Computed values

[HSE06] theta-aluminium oxide, Ga_{Al}–Mg_{Al} center, charge 0, spin 1/2, on the Al site with 4 O at a mean 1.77 Å and the Al site with 6 O at a mean 1.93 Å, about C1 symmetry, nucleus: O with 2 Al at 1.82 to 1.97 Å and 1 Mg at 2.13 Å, with the most spin (remark: HSE06, which gave the structure, may spread the hole too far): l = 1 component of the spin population in the atom's PAW sphere = 0.642 electrons